crystal  space group  method  calculated smallest direct gap [eV]
Ca4Zr3O10  I4/mmm  mBEEF  4.057